compound, symmetry, system, theory, density of states within about 0.2 eV of the Fermi level [states/eV per atom]
Ag₄Al (110), #87, thickness t = 13.5 Å, HISS, 0.254